{"compound": "orthorhombic Al7MnZr4", "space_group": "#38", "method": "DFT (r2SCAN)", "remark": "doubtful: it includes the strain energy of another functional's geometry", "enthalpy of mixing ΔH_mix from the P63/mmc end members ZrMn2 and ZrAl2 [meV per atom]": -37.98}